Computed values

Crystal	Symmetry	System	Functional	Surface formation energy [J m-2]
Mg2GaPN4	Pmn2_1	(110) facet	DFT (r2SCAN)	1.48